Calculated properties

Crystal  Space group  Functional  Remark  ΔE$_{f}$ [eV/atom]
Y-Ni-In compound YNiIn$_{2}$  Cmcm  MACE-MPA-0 (machine-learned potential)  -  -0.5
cobalt lithium zinc germanide (Co$_{8}$Li$_{3}$ZnGe$_{4}$)  I4/mmm  BEEF-vdW  doubtful: it includes the strain energy of another functional's geometry  0.0
As4 Ca4 Cs1 K1 Rb2  I4mm  r2SCAN+rVV10  -  -1.0
Y3Sc3P2As3Sb  Cm  r2SCAN meta-GGA  -  -1.6
vanadium tin selenide (VSn$_{2}$Se$_{6}$)  P$\bar{3}$1m  r2SCAN+rVV10  doubtful: it includes the strain energy of another functional's geometry  -0.5
Mg2Co2Ge  P4/mbm  BEEF-vdW  doubtful: it includes the strain energy of another functional's geometry  -0.1
Fe1 Ge8 La4 Rh2 Ru1  Cm  LAK  doubtful: it includes the strain energy of another functional's geometry  -0.7
CsRb3Cd2Pb2  Pm  r2SCAN meta-GGA  -  -0.3
Nb4 Ni2 S8 Se1 Te3  P1  DFT (PBEsol)  doubtful: it includes the strain energy of another functional's geometry  -0.8
Co-Ga-Al compound Co$_{3}$Ga$_{2}$Al$_{2}$  R$\bar{3}$m  HSE06 hybrid DFT  doubtful: it includes the strain energy of another functional's geometry  -0.2
chalcopyrite CuAlS$_{2}$  -  PET-OMat-S (machine-learned potential)  -  -0.8
iridium nickel boride (IrNi$_{3}$B$_{2}$)  C2/m  DFT (PBEsol)  -  -0.2
V-W compound V$_{4}$W$_{3}$  I4/mmm  HSE06 hybrid DFT  doubtful: it includes the strain energy of another functional's geometry  -0.1
Fe-In compound Fe$_{3}$In$_{4}$  C2/m  HSE06 hybrid DFT  doubtful: it includes the strain energy of another functional's geometry  0.1
Cu2CoSiO5  C2/m  DFT (PBEsol)  doubtful  -1.3
NaAg2Tl3S6  C2/m  r2SCAN-L  -  -0.4